{"formula": "F loss from TiF2* to give TiF* and F* on Si-terminated C49-TiSi2(021) (a axis shortest, b axis longest)", "xc": "optB88-vdW//rev-vdW-DF2", "remark": "this method puts whole depositions too far uphill; the surface itself rearranges", "reaction energy relative to isolated adsorbed species, without coadsorbate interactions [eV]": 0.07}
{"formula": "Li-P co-doped wurtzite GaN with 4.17% Li and 4.17% P on the cation sites", "case": "0 GPa, Ga44Li2P2N48 quasirandom supercell, single configuration", "xc": "r²SCAN", "remark": "not checked against measurements", "unit-cell edge length a [angstrom]": 3.172, "c [angstrom]": 5.168}
{"formula": "β-Si3N4(0001) surface terminated with 6.0 NH2 and 6.0 NH per nm²", "case": "band of the symmetric N-H stretch of NH2 bonded to Hf and Si (one mode per cell) at the reacting site after the step N-H* + Hf(NMe2)4 → N-Hf(NMe2)3* + HNMe2, in-plane cell area of 1.5 nm²", "xc": "r2SCAN+rVV10", "remark": "the product may have lower forms", "avg. bond length (stretching bonds) [angstrom]": 1.017, "Cartesian interatomic force constant along the bond [eV/Å²]": 39.7}
{"formula": "amorphous-phase In2O3", "case": "O atom (of a hydroxyl; neighbours In at 2.20 Å (which has 5 O), In at 2.21 Å (5 O), In at 2.62 Å (6 O); H at 0.995 Å; 1.0 Å from the defect) at interstitial H (charge +1; as a hydroxyl; nearest metals In at 2.6 Å, In at 2.7 Å, In at 2.8 Å, In at 2.9 Å and In at 3.1 Å), broadening width 1 eV, energies corrected to reproduce the experimental peak in ZnO", "xc": "r2SCAN with a full core hole", "remark": "such values missed their lab check; a learned potential made the glass", "oxygen K-edge photoabsorption onset (defined by σ reaching 0.25 Mb) [eV]": 532.75, "normalized first moment of the O K-edge XAS spectrum over 528–548 eV [eV]": 539.24, "energy position of peak 1 of 3 in the O K-edge X-ray absorption near-edge structure [eV]": 534.7, "O K-edge absorption peak energy (2nd of 3 peaks) [eV]": 539.1, "position of the 3rd of 3 oxygen K-edge X-ray absorption peaks [eV]": 547.1}